According to optB88-vdW, LuScV₂O₈ (I4̄, no. 82) (remark: doubtful: it includes the strain energy of another functional's geometry) has a mixing energy relative to LuVO₄ and ScVO₄ in the I41/a structure of 5.777 meV/atom.